compound & space group & case & method & density of states within about 0.4 eV of the Fermi level [states/eV per atom] & spin polarisation near the Fermi level [%] & largest spin moment on one atom [μB] \\
\hline
Pt5 Rh3 & No. 139 & Ni_{Pt} defect (next to 6 Pt and 6 Rh), 1/20 substitution & PBEsol & 1.575 & -1.47 & 0.545 \\